[r2SCAN+rVV10] Ce-doped antipolar orthorhombic Pbca HfO2 with 12.5% of the cation sites occupied by Ce, clamped to the polar phase's (001) plane at 0% biaxial strain, in its own lowest orientation, one quasi-random Hf28Ce4O64 cell: ECN(Ce) = 6.8, mean bond distance of Ce to its bonded neighbours = 2.268 Å, ECN(Hf) = 6.8, mean bond distance of Hf to its bonded neighbours = 2.142 Å, ECN(O) = 3.4, mean bond distance of O to its bonded neighbours = 2.151 Å